Simulation summary

| crystal | symmetry | case | method | remark | result |
|---|---|---|---|---|---|
| product-side complex on the gas-phase ligand-exchange pathway from PtF6 + BCl3 to PtClF5 + BCl2F | - | spin triplet | ωB97X-D3(BJ) | - | r(Pt–F) of the scissile bond 3.45 angstrom; Pt-F MBO (bond broken on reaction) 0.00; r(B–Cl) of the scissile bond 3.29 angstrom; B-Cl MBO (bond broken on reaction) 0.00; Pt-Cl internuclear distance for the bond formed in going from reactants to products 2.28 angstrom; Mayer bond order of the Pt–Cl bond formed in the reaction 0.75 |
| In-Zn-O in the amorphous phase (In:Zn at. ratio 1:2) | - | Zn atom (bonded to 4 O; 3.62 Å from the defect) at an O vacancy holding one H (charge -1; as H on metal; the missing O was bonded to 3 In and 2 Zn; nearest metals In at 1.8 Å, Zn at 2.1 Å, In at 2.3 Å, In at 2.8 Å and Zn at 2.9 Å) | r2SCAN | not checked against measurements; a learned potential made the glass; it may ionize in a larger cell; metals trap two of the electrons, and in HSE06 such forms are almost never as stable as charge +1; without the cell's charged background, about 0.2 eV higher per unit of positive charge; with the core hole its sign may differ | initial-state ΔBE(Zn 1s) vs. the Zn mean in the defect-free film 0.40 eV; initial-state chemical shift of the Zn 1s XPS binding energy from the same atom's defect-free value 0.34 eV |
| clean Al(111) | - | surface Al atom (bonded to 3 Al, and to 5 C and Pt of the adsorbate; 2.3 Å above the adsorbate-free surface's top heavy atom) beside reacted Pt(MeCp)Me3 (split into C3H9Pt (on Al) and C6H7 (on Al)), surface concentration Γ = 0.91 nm⁻² | PBEsol ΔSCF on r2SCAN+rVV10 geometries | its lab check passed, but had no case like this; other products may be lower | BE(Al 2p3/2) relative to the Fermi edge with single-line experimental calibration 73.55 eV; Al 2p3/2 binding energy shift relative to the substrate peak 0.91 eV |
| 2H-aluminum nitride | - | complex formed by aluminum-site titanium and aluminum-site silicon, charge +1, spin 1/2, about C1 symmetry, nucleus: Si with 4 N at 1.75 to 1.78 Å, part of the defect, 3.19 Å from the atom with the most spin | PBEsol on HSE06 geometries | - | net unpaired spin inside the atomic Voronoi polyhedron 0.011 electrons |
| SiH2-Si + H2SO5 reaction (aqueous Si-Si oxidation, Si(100) modeled as an edge of the H-terminated Si10 cage) | - | concerted oxidation pathway, 3 extra explicit waters, 1 mol L⁻¹ pre-associated etchant | ωB97M-V/C-PCM//B3LYP-D4 | this method missed its lab check; another saddle is lower in this method | free energy of activation ΔG_act (25 °C, max. rise from reactants or any prior minimum) 164.6 kJ mol⁻¹; log10 of the Eyring rate constant per bond (s⁻¹) at 25 °C and 1 M preassociated etchant -16.0 |
| a shorted capacitor of wurtzite Al0.86Sc0.14N (0001) between WSi2(110) electrodes | - | 8 cation planes thick, ordered alloy with zigzag chains of the rarer cation, tetragonal WSi2 strained to fit the film, abrupt single-domain model, at the interface that the polarization points away from | r2SCAN+rVV10 | not checked against measurements; the electrode is strained by up to 7.7%; an electrode reconstructed | density of atomic contacts across the interface between film-side Al and electrode-side Si 1.6 per nm²; length of the shortest contact between aluminum in the film and silicon in the electrode 2.67 angstrom; average Al(film)–Si(electrode) contact distance 2.67 angstrom; density of atomic contacts across the interface between film-side Sc and electrode-side Si 1.6 per nm²; length of the shortest contact between scandium in the film and silicon in the electrode 2.68 angstrom; average Sc(film)–Si(electrode) contact distance 2.68 angstrom |
| amorphous SiO2 slab bearing 4.1 OH per square nanometer of surface | - | band of the antisymmetric deformation of CH3 bonded to C (mixed with the bend of CH bonded to two C and Ru; 3 modes per cell) at the reacting site before the step O-H* + O-Ru(EtCp)* → (O)2Ru* + EtCpH (earlier: Ru(EtCp)(dmpd) binds at O-H and loses dmpd as Hdmpd; dmpd = 2,4-dimethylpentadienyl), slab model with a cell area of 1.5 nm² | PBEsol | not checked against measurements; one small patch, and a learned potential made the glass | infrared intensity I⊥ (per cell, field perpendicular to the surface plane) 1.1 km/mol |
| GeH(SiH3)2–SiH3 + H2O (aqueous Ge–Si cleavage assisted by NH3, SiGe cluster model) | - | 3 extra explicit H2O, [etchant] = 1 M, direct, adduct-free alternative to the lowest pathway found | ωB97M-V/C-PCM//B3LYP-D4 | this method missed its lab check; ωB97M-V's barriers for Ge and SiGe are far above those from measured etch rates | free energy of activation ΔG_act (25 °C, max. rise from reactants or any prior minimum) 191.9 kJ mol⁻¹ |
| bare TiN(100) | - | O atom (in CO; bonded to C) of the adsorbed product of the step CoCp(CO)2 → Co(C5H5)(CO)* + CO*, coverage 0.86 per nm² | r2SCAN ΔSCF on r2SCAN+rVV10 geometries | not checked against measurements; the product may have lower forms | ΔEB(O 1s) + Φ(adsorbate-free surface), relative to gaseous (C5H5)Co(CO)2, O bonded to C -3.21 eV; initial-state part of the O 1s shift (relative to O bonded to C in gaseous CoCp(CO)2, after adding the adsorbate-free surface's work function) -0.11 eV; final-state (screening) part of the O 1s shift (relative to O bonded to C in gaseous CoCp(CO)2, after adding the adsorbate-free surface's work function) -3.10 eV |
| 6-fold site of α-AlF3(01-12) | - | reaction Al* + DME(g) → Al(DME)* (DME = 1,2-dimethoxyethane) at a top Al atom (originally bonded to 6 F), in-plane supercell area: 1.92 nm2 | RPBE//r2SCAN+rVV10 | not checked against measurements | reaction energy ΔE for taking up the ligand -0.51 eV |
| gaseous CFCl | - | name: chlorofluoromethylene | binary-encounter-Bethe (BEB) theory on G0W0 levels//ωB97X-D3(BJ) | this method missed its lab check | maximum total electron-impact ionization cross section 6.01 Å² |
| Si3N4(0001) (β phase, NH2: 6.0 nm⁻², NH: 6.0 nm⁻²) | - | O atom (in C5CrO5; bonded to C; 2.4 Å above the adsorbate-free surface's top heavy atom; one of 4 alike) of the adsorbed product of the step Cr(CO)6 → Cr(CO)5* + CO, surface concentration Γ = 0.67 nm⁻² | r2SCAN+rVV10 | the product may have lower forms | O-C bond distance 1.15 angstrom |
| dissociation of adsorbed CHC into C2* and H* on Al-terminated Ni2Al3(10-11) | - | - | optB88-vdW//rev-vdW-DF2 | the same calculation in rev-vdW-DF2 missed its lab check | intrinsic activation energy of the surface step, from the adsorbed reactant 0.98 eV |
| bare (110)-oriented RuAl surface | - | ordered monolayer of the alkyne C10H18 (R-C≡CH → RCC* + ½ H2, R = octyl) | optB88-vdW on rev-vdW-DF2 geometries | this kind of calculation missed its lab check; r2SCAN+rVV10's magnetism here may be an artefact | surface coverage that minimizes the energy per molecule (out of 3.19, 3.99 and 5.32) 3.99 molecules/nm² |
| cadmium telluride | F-43m, No. 216 | Al_Cd substitutional defect at a 30° Shockley partial with Te core, 1/6⟨112⟩ Burgers vector, ⟨110⟩ line direction, (111) glide plane, lowest-energy core among those tried, defects 18.5 Å apart along the line | r2SCAN | this method missed its lab check in Si; includes the potential of a charged line, which depends on the cell | Eb to the dislocation (Eb > 0 attractive), EF − E_VBM = 0.51 eV 0.51 eV; Eb to the dislocation (Eb > 0 attractive), EF − E_VBM = 1.12 eV 0.51 eV |
| amorphous In-Ga-Zn oxide (In:Ga:Zn = 2:1:1) | - | In atom (with a share of the trapped electrons; neighbours O at 2.17, 2.21, 2.25 and 2.44 Å; nearest metal Ga at 3.18 Å; 4.09 Å from the defect) at interstitial H (charge -1; as a hydroxyl; nearest metals Ga at 2.2 Å, Zn at 2.3 Å, In at 2.4 Å, In at 3.0 Å and In at 3.0 Å) | r2SCAN | not checked against measurements; a learned potential made the glass; it may ionize in a larger cell; metals trap two of the electrons, and in HSE06 such forms are almost never as stable as charge +1; without the cell's charged background, about 0.2 eV higher per unit of positive charge; with the core hole its sign may differ | initial-state ΔBE(In 1s) vs. the In mean in the defect-free film 0.17 eV; initial-state chemical shift of the In 1s XPS binding energy from the same atom's defect-free value -0.26 eV |
| clean rutile SnO2(110) slab | - | ordered monolayer of the thiol C6HF5S (R-SH → RS* + H*, R = pentafluorophenyl, H* on a surface anion) | optB88-vdW on rev-vdW-DF2 geometries | not checked against measurements; sensitive to the slab's thickness; a small difference, which magnifies errors | incremental reaction energy per added molecule (1.86 → 2.33 nm⁻², negative if exothermic) -1.7 eV; incremental reaction energy per added molecule (2.33 → 3.11 nm⁻², negative if exothermic) -1.6 eV |
| formation of IrH(CH3)Cl(CO)2 from IrCl(CO)2 and CH4 by gas-phase oxidative addition | - | - | transition-state theory with Eckart tunneling on ωB97M-V//ωB97X-D3(BJ) | this method missed its lab check on rates; may be far slower at low pressure | high-pressure-limit log₁₀(reaction efficiency per collision) at 100 °C -8.3; high-pressure-limit log₁₀(reaction efficiency per collision) at 200 °C -7.4; high-pressure-limit log₁₀(reaction efficiency per collision) at 300 °C -6.7; high-pressure-limit log₁₀(reaction efficiency per collision) at 400 °C -6.2 |
| amorphous mixed oxide of indium, gallium and zinc in the atomic proportions 1:3:6 | - | O atom (bonded to 1 Ga and 3 Zn; 2.78 Å from the defect) at interstitial H (charge -1; as H on metal; nearest metals Zn at 1.7 Å, Ga at 1.9 Å, Zn at 2.1 Å, Ga at 2.4 Å and Zn at 2.9 Å) | r2SCAN | such values missed their lab check; a learned potential made the glass; usually not the lowest form at this charge; the sign means little, as η is near 1 | ¹⁷O NMR quadrupolar coupling parameter C_Q -3.56 MHz; asymmetry parameter η of the electric field gradient tensor 1 |
| Sn(CH3)4 + SiH3N(CH3)2 → Sn(N(CH3)2)(CH3)3 + SiH3CH3 (ligand exchange, gas phase) | - | - | PBE0-D3(BJ)//ωB97X-D3(BJ) | not checked against measurements | ΔH of reaction at 298 K 29.5 kJ mol⁻¹ |
| In-Ga-O in the amorphous phase (In:Ga at. ratio 1:2) | - | O atom (bonded to 2 In and 1 Ga; 3.92 Å from the defect) at an O vacancy (charge +2; the missing O was bonded to 2 In and 1 Ga; nearest metals In at 1.6 Å, Ga at 2.6 Å, In at 2.6 Å, Ga at 3.1 Å and Ga at 3.6 Å) | r2SCAN | such values missed their lab check; a learned potential made the glass; includes a lasting rearrangement of the glass | ¹⁷O NMR quadrupolar coupling parameter C_Q 4.10 MHz; asymmetry parameter η of the electric field gradient tensor 0.30 |
| first activated complex in the wet etching of the Ti-N bond of Ti(OH)3-NHTi(OH)3, a cluster for the oxidised surface of a Ti nitride, by H2SO4 in water | - | 3 further explicit waters, etchant at 1 mol/L, its parts already together, a path on which the metal first binds the new group; at this point: Ti-O forms | B3LYP-D4/C-PCM | - | unsigned wavenumber of the imaginary mode 54 1/cm; interatomic distance r(Ti-O) for the developing bond 3.023 angstrom |
| CCHCH2CHC(ads) → CCHCHCHC(ads) + H(ads) on the Pt(111) surface | - | - | harmonic transition-state theory on rev-vdW-DF2 | this method missed its lab check on barriers | lg(k_fwd/s⁻¹) at 200 °C 2.5; lg(k_fwd/s⁻¹) at 300 °C 4.4; lg(k_fwd/s⁻¹) at 400 °C 5.7; log10 of the backward rate constant in site⁻¹ s⁻¹ at 300 °C and unit coverages 3.0 |
| interstitial H in amorphous In-Ga-Mg-O with an In:Ga:Mg atomic ratio of 1:1:1 | - | independent structural model 4 with 154 atoms | r2SCAN + transition-state theory | a learned potential made the glass; the activation energy is too high, to judge by measurements on In-Ga-Zn oxides | log10 of the defect diffusion coefficient in cm²/s for charge state +1 at 100 °C -19.6; log10 of the defect diffusion coefficient in cm²/s for charge state +1 at 200 °C -15.6; log10 of the defect diffusion coefficient in cm²/s for charge state +1 at 300 °C -13.0; log10 of the defect diffusion coefficient in cm²/s for charge state +1 at 400 °C -11.1 |
| thermal-mode ALD Ir on Ir(111) (precursor: Ir(CH2CHCH2)3, co-reactant: O2) | - | doses: 10 Pa for 2 s then 100 Pa for 10 s, with 5 s purges | a mean-field microkinetic model on optB88-vdW//rev-vdW-DF2 (worse than guessing on published processes) | this model missed its lab check; the precursor already loosens a ligand as it lands; the model has no sink for the precursor's carbon, so any that stays limits growth; no growth of Ir, with solid IrO2 favoured; that may be false, as this functional puts deposition too far uphill; not yet steady | net growth per cycle of iridium at a deposition temperature of 100 °C 0.11 atoms/nm² |
| HfSiO4 | I41/amd | Cu on Hf's site, charge +1, spin 2, about C1 symmetry, nucleus: Cu with 5 O at 1.93 to 2.06 Å, part of the defect and with the most spin | PBEsol on HSE06 geometries | transition-metal guests' couplings missed their lab check; a lower, rearranged state exists; much of the isotropic part may be the PAW potential's error; the orbital term is left out, and may be large | ⁶³Cu isotropic hyperfine constant -84.5 MHz |
| amorphous-state HfOF2 | - | reaction Hf* + 4 F* + 2 SiH4(g) → Hf vacancy + HfH2F2(g) + 2 SiH3F(g) at a top Hf atom (originally bonded to 6 F), in-plane supercell area: 1.39 nm2 | rev-vdW-DF2//r2SCAN+rVV10 | r2SCAN+rVV10 missed its lab check on which materials etch; one site of one small amorphous model | overall reaction energy, normalised to the number of atoms removed 4.43 eV |
| amorphous HfO2 bearing 6.7 OH groups per square nanometer | - | surface Hf atom (bonded to 6 O, and to Cl of the adsorbate; 3.1 Å below the adsorbate-free surface's top heavy atom) beside the adsorbed product of the step O-H* + O-HfCl3* → (O)2HfCl2* + HCl (earlier: HfCl4 binds at O-H and loses Cl as HCl), surface concentration Γ = 0.84 nm⁻² | HSE06 ΔSCF on r2SCAN+rVV10 geometries | its lab check passed, but had no case like this; one small patch, and a learned potential made the glass; its calibration, in a metal, may not carry over; the product may have lower forms; less sure for a transition metal in a compound | Hf 4f7/2 core-level binding energy (CLBE, from the surface's pre-adsorption vacuum level, aligned to one measured peak) 20.94 eV |
| intermediate complex in the ligand exchange Ti(CH3)2Cl2 + Al(CH3)3 → Ti(CH3)3Cl + Al(CH3)2Cl in the gas phase | - | S = 0, new bonds formed and old bonds not yet broken | r2SCAN-D4//ωB97X-D3(BJ) | not checked against measurements | H(298 K) − ΣH(free reactants, 298 K) -28.4 kJ mol⁻¹ |
| amorphous Al2O3 bearing 7.2 OH groups per square nanometer | - | N atom (bonded to 2 C and Mo, and to Al of the surface) of intact adsorbed Mo(NtBu)2(NMe2)2, surface concentration Γ = 0.45 nm⁻² | HSE06 ΔSCF on r2SCAN+rVV10 geometries | its lab check passed, but had no case like this; one small patch, and a learned potential made the glass; the surface is metastable, as it has a lower form; at best metastable, as a reacted form is lower; a bond of the surface opens | N 1s core-level binding energy (CLBE, from the surface's pre-adsorption vacuum level, aligned to one measured peak) 404.09 eV |
| S-substituted MgO(100) (11.4 O per nm² replaced, starting from the bare surface) | - | reaction O(surface) + H2S(g) → S(surface) + H2O(g), in-plane supercell area: 1.41 nm2 | r2SCAN+rVV10 | not checked against measurements; a rebuilt layer, which a real surface needn't reach; the slab may be too thin | avg. reaction energy, zero to current coverage 0.81 eV; coverage-averaged reaction energy, 8.5 nm⁻² → this coverage 0.74 eV |
| wurtzite ZnO with Mn on 33.3% of the cation sites | - | stress-free, one quasi-random Zn32Mn16O48 cell, lowest unconstrained path found for polarization reversal in 48 formula units | r2SCAN+rVV10 | an electronic state is unsure | volume per cation site (TS) 23.36 Å^3; c/a ratio at the transition state 1.297 |